Computed values

Q: What does DFT (r2SCAN) give for kappa-phase Hf9Mo4S?
A: The bulk elastic modulus is 140 GPa.

Q: What does DFT (r2SCAN) give for V2B in I4/mcm?
A: The bulk elastic modulus is 255 GPa.

Q: What does r²SCAN+U give for monoclinic Fe2 O8 P2 Ra1 in P21/c?
A: The bulk elastic modulus is 76 GPa.

Task: estimate the r²SCAN+rVV10 result for rhombohedral Hf1 Si6 Te8 in R-3.
Answer: bulk elastic modulus 23 GPa

Q: What does DFT (r2SCAN) give for SrZn2 in Imma?
A: The bulk elastic modulus is 40 GPa.

Task: estimate the DFT (r2SCAN) result for orthorhombic Mn-Ni compound Mn3Ni in Pmm2.
Answer: bulk elastic modulus 106 GPa

Task: estimate the DFT (r2SCAN) result for triclinic CaSi2O5.
Answer: bulk elastic modulus 136 GPa
In the lab, CaSi2O5 (titanite A2/a, C2/c) shows a bulk modulus of 178.2 GPa (isothermal, A2/a phase stable above about 0.2 GPa, K' fixed at 4, high-pressure X-ray diffraction).

Task: estimate the r²SCAN+U result for Li3Ni4SbO8 in P-1.
Answer: bulk elastic modulus 148 GPa